Computed values

When Nb2NiB2 (Cmmm) is calculated with r²SCAN, the colour parameter L* is 77, the CIE 1976 a* coordinate is -1, the yellowness (b*) is 2 and the chroma (C*_ab) is 3. When Sc5RuIr4 (P4/mmm, no. 123) is calculated with r²SCAN, the colour parameter L* is 76, the CIE 1976 a* coordinate is 6, the yellowness (b*) is 19 and the chroma (C*_ab) is 21.